Calculations on an O atom (bonded to 1 In and 3 Zn; 3.33 Å from the defect) at an O vacancy (charge 0; the missing O was bonded to 1 In and 3 Zn; nearest metals Zn at 1.6 Å, In at 1.7 Å, Zn at 1.8 Å, Zn at 2.8 Å and Zn at 3.3 Å) in InGaZnO₄ (amorphous) with LAK on r²SCAN geometries (remark: such values missed their lab check; a learned potential made the glass; includes a lasting rearrangement of the glass; the sign means little, as η is near 1) yield an electric quadrupole coupling constant C_Q of the O-17 nucleus of -2.18 MHz.